First-principles data

Crystal	Space group	Case	Theory	Remark	Result
W₂RuIr₄Cu	P3m1	(112̄0)-oriented surface, 6.8 Å film	r2SCAN+SOC	-	DOS within ~0.2 eV of E_F 0.974 states/eV per atom
BeZnTe₂	Pmn2₁	-	HSE06	-	computed bandgap 2.64 eV
iron tetranitride	P1̄	-	MACE-MPA-0 (machine-learned potential)	-	mean atomic volume 7.3 Å^3/atom
Rb₅AuO₂Te	P4/mmm	-	RS-DDH	-	median of the optical transition energies 8.246 eV
MnAlSi	Pnma	(010)-oriented surface, 6.0 Å film	PBEsol	-	surface energy γ 2.67 J/m2
Sc₆SiSe₅	C2/m	(010)-oriented surface, 17.2 Å film	TM	doubtful: it includes the strain energy of another functional's geometry	surface energy γ 1.01 J/m2
HfZrS3Se	C2/m	sheet, 2 layers	rVV10	-	hole conductivity effective mass (directional harmonic mean) 0.238 mₑ
AgInSn3	C2/m	-	v2-sregTM	-	DOS within ~0.2 eV of E_F 0.478 states/eV per atom
Ba₂Pd₃In	R3̄m	neutral Pd on the In site, 24-atom cell, from the pure elements	r2SCAN	-	ΔE_f -0.42 eV
BeHg₅Te₆	Cm	(010)-oriented surface, 13.5 Å film	SCAN+rVV10	-	computed bandgap 0.57 eV
NbW₄CN₄	P3m1	substitutional B on the N site (site 2 of 4), 1 in 16	LDA	doubtful: it includes the strain energy of another functional's geometry	substitutional energy -0.71 eV
InAlTe₃	Cc	(010)-oriented surface, 19.3 Å film	N12-SX	doubtful: it includes the strain energy of another functional's geometry	surface energy γ 0.30 J/m2
LaRh₂P₂	I4/mmm	(100)-oriented surface, 8.3 Å film	r2SCAN	-	average nearest-neighbor distance ⟨d_NN⟩ 2.503 angstrom; slab thickness d between the centres of the outermost atoms 6.682 angstrom; closest atom–atom distance 2.280 angstrom
La₅Ag₄Al	P4/mmm	substitutional Si on the Al site, 1 in 4	PET-OMAD-S (machine-learned potential)	doubtful: it relaxed to a cell whose proportions differ from the given one's by over 8%	substitutional energy -0.75 eV
Co₄PtAl₅	P4/mmm	-	optB86b-vdW+SOC	-	DOS within ~0.2 eV of E_F 0.348 states/eV per atom
CoAg	P3m1	(11-20) surface, 5.4 Å film	r2SCAN	-	net magnetic moment μ 0.98 μ_B/atom
VPt2S4Te2	C2/m	sheet, 2 layers	r2SCAN	doubtful: the cells may differ in a second way, such as a distortion that only some of them made, so their differences needn't come from the stated change	work function 5.17 eV
Mg5Pt6Al	Immm	neutral Pt-on-Mg antisite (site 2 of 3), 24-atom cell	HSE12	-	DOS within ~0.4 eV of E_F 0.179 states/eV per atom
Al₃PSb₂	Pm	-	DD-RSH-CAM	-	computed width of the largest electronic gap close to E_F 1.291 eV; computed energy of the lowest unoccupied state relative to the highest occupied state 1.291 eV
Ba₂Cu₄Zn₅	C2/m	substitutional Pt on the Cu site (next to 2 Cu and 4 Zn), 8.33% Pt	PBEsol	-	DOS within ~0.4 eV of E_F 0.451 states/eV per atom
Mg₂LaPt₂	I4/mmm	(100)-oriented surface, 8.1 Å film	r2SCAN+SOC	doubtful	DOS within ~0.2 eV of E_F 0.425 states/eV per atom
Hf₄S₇Se	Cm	ultrathin sheet, 1 layer	r2SCAN+rVV10	-	hole conductivity effective mass (directional harmonic mean) 0.255 mₑ
Ti₂Fe₂CoIrIn₂	P4̄m2	-	OFR2	doubtful: it includes the strain energy of another functional's geometry	mixing energy relative to TiFeIrIn and TiFeCoIn in the F4̄3m structure 4.281 meV per atom
Nb₄Mo₃Cr	P4/mmm	(110)-oriented surface, 6.7 Å film	r2SCAN	doubtful: it includes the strain energy of another functional's geometry	surface energy γ 2.63 J/m2
KPdH	Cmcm	-	PBEsol	-	mean atomic volume 21.6 Å^3/atom
SrAl	P6₃/mmc	(101̄0)-oriented surface, 7.7 Å film	PBEsol	-	surface energy γ 0.84 J/m2
HfTaNiSi₂	C2/m	(010)-oriented surface, 3.8 Å film	r2SCAN	-	surface energy γ 2.45 J/m2
Hf₃Zr₃ZnBi₂	P31m	substitutional Si on the Bi site, 1 in 12	HSE06	-	substitutional energy -0.56 eV
InAg	Pmma	-	r2SCAN	-	theoretical density 9.068 g/cc; average nearest-neighbor distance ⟨d_NN⟩ 2.933 angstrom; mean interatomic distance between silver and its 12 nearest neighbouring atoms 3.061 angstrom; mean interatomic distance between indium and its 12 nearest neighbouring atoms 3.075 angstrom
YScSb₂	P3̄m1	neutral Y monovacancy, 36-atom cell, from the pure elements	LDA	doubtful: it includes the strain energy of another functional's geometry	ΔE_f 4.65 eV
Hf₂AsP	R3m	-	HSE06	doubtful: it includes the strain energy of another functional's geometry	formation enthalpy -1.32 eV atom⁻¹
Mg₆NiO₈	Fm3̄m	-	MACE-MPA-0+D3(BJ) (machine-learned potential)	-	Voigt–Reuss–Hill shear modulus 88.07 GPa; E_Hill 218.9 GPa; elastic stiffness coefficient c11 247.1 GPa; elastic stiffness coefficient c12 89.16 GPa; elastic stiffness coefficient c44 94.72 GPa; isotropic Poisson ratio (VRH) 0.243